Ru4VTi5 (space group P4/mmm) by r²SCAN -> Ti 3d PDOS at E_F (states/eV/Ti atom) 0.55, V 3d PDOS at E_F (states/eV/V atom) 0.89, Ru 4d PDOS at E_F (states/eV/Ru atom) 0.14
InZnNiZr (space group F-43m) by r²SCAN -> Zr 4d PDOS at E_F (states/eV/Zr atom) 0.61, Ni 3d PDOS at E_F (states/eV/Ni atom) 0.42, Zn 3d PDOS at E_F (states/eV/Zn atom) 0.007, In 5s PDOS at E_F (states/eV/In atom) 0.017, In 5p PDOS at E_F (states/eV/In atom) 0.19
Zn4SrBa (space group Immm) by r²SCAN -> Ba 5d PDOS at E_F (states/eV/Ba atom) 1.11, Sr 4d PDOS at E_F (states/eV/Sr atom) 0.88, Zn 3d PDOS at E_F (states/eV/Zn atom) 0.005
HfBa3P3 (space group P21/c) by r2SCAN+rVV10 -> Ba 5d PDOS at E_F (states/eV/Ba atom) 0.27, Hf 5d PDOS at E_F (states/eV/Hf atom) 0.74, P 3p PDOS at E_F (states/eV/P atom) 0.026
Fe5Ta4Ti (space group P4/mmm) by r²SCAN -> Ti 3d PDOS at E_F (states/eV/Ti atom) 0.40, Ta 5d PDOS at E_F (states/eV/Ta atom) 0.60, Fe 3d PDOS at E_F (states/eV/Fe atom) 0.46
Al2NiFe (space group P4/mmm) by r²SCAN -> Fe 3d PDOS at E_F (states/eV/Fe atom) 1.21, Ni 3d PDOS at E_F (states/eV/Ni atom) 0.40, Al 3p PDOS at E_F (states/eV/Al atom) 0.14
AlZn4Pt5 (space group P4/mmm) by r²SCAN -> Pt 5d PDOS at E_F (states/eV/Pt atom) 0.16, Zn 3d PDOS at E_F (states/eV/Zn atom) 0.007, Al 3p PDOS at E_F (states/eV/Al atom) 0.21
PtYbGe2 (space group Immm) by r²SCAN -> Yb 5d PDOS at E_F (states/eV/Yb atom) 0.29, Yb 4f PDOS at E_F (states/eV/Yb atom) 1.05, Pt 5d PDOS at E_F (states/eV/Pt atom) 0.19, Ge 4s PDOS at E_F (states/eV/Ge atom) 0.025, Ge 4p PDOS at E_F (states/eV/Ge atom) 0.23
Pd3SnTe (space group Pmc21) by r²SCAN -> Pd 4d PDOS at E_F (states/eV/Pd atom) 0.29, Sn 5s PDOS at E_F (states/eV/Sn atom) 0.087, Sn 5p PDOS at E_F (states/eV/Sn atom) 0.48, Te 5s PDOS at E_F (states/eV/Te atom) 0.040, Te 5p PDOS at E_F (states/eV/Te atom) 0.60
CuSr2Ge3 (space group Fmmm) by r²SCAN -> Sr 4d PDOS at E_F (states/eV/Sr atom) 0.15, Cu 3d PDOS at E_F (states/eV/Cu atom) 0.034, Ge 4s PDOS at E_F (states/eV/Ge atom) 0.002, Ge 4p PDOS at E_F (states/eV/Ge atom) 0.13
Al3PtRh2Zr3 (space group P-62m) by r²SCAN -> Zr 4d PDOS at E_F (states/eV/Zr atom) 0.58, Rh 4d PDOS at E_F (states/eV/Rh atom) 0.37, Pt 5d PDOS at E_F (states/eV/Pt atom) 0.17, Al 3p PDOS at E_F (states/eV/Al atom) 0.38
Ga3Au2PdMg3 (space group P-62m) by r²SCAN -> Pd 4d PDOS at E_F (states/eV/Pd atom) 0.20, Au 5d PDOS at E_F (states/eV/Au atom) 0.069, Ga 4s PDOS at E_F (states/eV/Ga atom) 0.090, Ga 4p PDOS at E_F (states/eV/Ga atom) 0.55
U3Tl2Te6 (space group C2/m) by r2SCAN+rVV10 -> Tl 6s PDOS at E_F (states/eV/Tl atom) 0.001, Tl 6p PDOS at E_F (states/eV/Tl atom) 0.024, U 6d PDOS at E_F (states/eV/U atom) 0.17, U 5f PDOS at E_F (states/eV/U atom) 1.23, Te 5s PDOS at E_F (states/eV/Te atom) 0.004, Te 5p PDOS at E_F (states/eV/Te atom) 0.13
Ga3Ir4Sr2Ge (space group P-4m2) by r²SCAN -> Sr 4d PDOS at E_F (states/eV/Sr atom) 0.29, Ir 5d PDOS at E_F (states/eV/Ir atom) 0.45, Ga 4s PDOS at E_F (states/eV/Ga atom) 0.063, Ga 4p PDOS at E_F (states/eV/Ga atom) 0.36, Ge 4s PDOS at E_F (states/eV/Ge atom) 0.048, Ge 4p PDOS at E_F (states/eV/Ge atom) 0.40
Zn3CuSr3 (space group C2/m) by r²SCAN -> Sr 4d PDOS at E_F (states/eV/Sr atom) 0.87, Cu 3d PDOS at E_F (states/eV/Cu atom) 0.067, Zn 3d PDOS at E_F (states/eV/Zn atom) 0.005
Rh3Y4Si (space group Pmm2) by r²SCAN -> Y 4d PDOS at E_F (states/eV/Y atom) 0.47, Rh 4d PDOS at E_F (states/eV/Rh atom) 0.30, Si 3p PDOS at E_F (states/eV/Si atom) 0.75
Pd9Sc2Te (space group P4/mmm) by r²SCAN -> Sc 3d PDOS at E_F (states/eV/Sc atom) 0.35, Pd 4d PDOS at E_F (states/eV/Pd atom) 0.38, Te 5s PDOS at E_F (states/eV/Te atom) 0.041, Te 5p PDOS at E_F (states/eV/Te atom) 1.01
K4MnNp3Te8 (space group R-3m) by r2SCAN+rVV10 -> Mn 3d PDOS at E_F (states/eV/Mn atom) 0.047, Np 6d PDOS at E_F (states/eV/Np atom) 0.054, Np 5f PDOS at E_F (states/eV/Np atom) 0.34, Te 5s PDOS at E_F (states/eV/Te atom) 0.002, Te 5p PDOS at E_F (states/eV/Te atom) 0.13
CuIrSr6 (space group C2/m) by r2SCAN+rVV10 -> Sr 4d PDOS at E_F (states/eV/Sr atom) 0.57, Ir 5d PDOS at E_F (states/eV/Ir atom) 0.14, Cu 3d PDOS at E_F (states/eV/Cu atom) 0.026
CdAuSb (space group F-43m) by r²SCAN -> Au 5d PDOS at E_F (states/eV/Au atom) 0.090, Cd 4d PDOS at E_F (states/eV/Cd atom) 0.003, Sb 5s PDOS at E_F (states/eV/Sb atom) 0.028, Sb 5p PDOS at E_F (states/eV/Sb atom) 0.35
In3CuPt12 (space group P4/mmm) by r²SCAN -> Pt 5d PDOS at E_F (states/eV/Pt atom) 1.00, Cu 3d PDOS at E_F (states/eV/Cu atom) 0.58, In 5s PDOS at E_F (states/eV/In atom) 0.21, In 5p PDOS at E_F (states/eV/In atom) 0.12
Cs2CoBr4Cl2 (space group Immm) by r2SCAN+U+rVV10 -> Co 3d PDOS at E_F (states/eV/Co atom) 0.15, Br 4p PDOS at E_F (states/eV/Br atom) 0.62, Cl 3p PDOS at E_F (states/eV/Cl atom) 0.085
Sn2PtNiLa (space group P4/nmm) by r²SCAN -> La 5d PDOS at E_F (states/eV/La atom) 0.82, La 4f PDOS at E_F (states/eV/La atom) 0.096, Ni 3d PDOS at E_F (states/eV/Ni atom) 0.48, Pt 5d PDOS at E_F (states/eV/Pt atom) 0.42, Sn 5s PDOS at E_F (states/eV/Sn atom) 0.043, Sn 5p PDOS at E_F (states/eV/Sn atom) 0.39
Zn5Sr (space group P6/mmm) by r²SCAN -> Sr 4d PDOS at E_F (states/eV/Sr atom) 0.70, Zn 3d PDOS at E_F (states/eV/Zn atom) 0.007
Ga4Cu6La (space group P-6m2) by r²SCAN -> La 5d PDOS at E_F (states/eV/La atom) 0.88, La 4f PDOS at E_F (states/eV/La atom) 0.070, Cu 3d PDOS at E_F (states/eV/Cu atom) 0.11, Ga 4s PDOS at E_F (states/eV/Ga atom) 0.041, Ga 4p PDOS at E_F (states/eV/Ga atom) 0.39
Lu5Rh4Ge10 (space group P4/mbm) by r²SCAN -> Lu 5d PDOS at E_F (states/eV/Lu atom) 0.39, Lu 4f PDOS at E_F (states/eV/Lu atom) 0.003, Rh 4d PDOS at E_F (states/eV/Rh atom) 0.37, Ge 4s PDOS at E_F (states/eV/Ge atom) 0.034, Ge 4p PDOS at E_F (states/eV/Ge atom) 0.23
In2SbAs (space group P-4m2) by r2SCAN+rVV10 -> In 5s PDOS at E_F (states/eV/In atom) 0.00, In 5p PDOS at E_F (states/eV/In atom) 0.00, Sb 5s PDOS at E_F (states/eV/Sb atom) 0.00, Sb 5p PDOS at E_F (states/eV/Sb atom) 0.004, As 4s PDOS at E_F (states/eV/As atom) 0.00, As 4p PDOS at E_F (states/eV/As atom) 0.003
Ag4ZnGa3 (space group Immm) by r²SCAN -> Ag 4d PDOS at E_F (states/eV/Ag atom) 0.048, Zn 3d PDOS at E_F (states/eV/Zn atom) 0.007, Ga 4s PDOS at E_F (states/eV/Ga atom) 0.10, Ga 4p PDOS at E_F (states/eV/Ga atom) 0.32
V3Mo2Cr (space group Cmmm) by r²SCAN -> V 3d PDOS at E_F (states/eV/V atom) 0.90, Mo 4d PDOS at E_F (states/eV/Mo atom) 0.40, Cr 3d PDOS at E_F (states/eV/Cr atom) 0.52
Mg12ScY3 (space group P4/mmm) by r²SCAN -> Y 4d PDOS at E_F (states/eV/Y atom) 2.06, Sc 3d PDOS at E_F (states/eV/Sc atom) 2.03
ZnMgEu (space group P-62m) by r²SCAN -> Eu 5d PDOS at E_F (states/eV/Eu atom) 1.19, Eu 4f PDOS at E_F (states/eV/Eu atom) 0.64, Zn 3d PDOS at E_F (states/eV/Zn atom) 0.008
Ir12Y2Si7 (space group P-3) by r²SCAN -> Y 4d PDOS at E_F (states/eV/Y atom) 0.21, Ir 5d PDOS at E_F (states/eV/Ir atom) 0.25, Si 3p PDOS at E_F (states/eV/Si atom) 0.13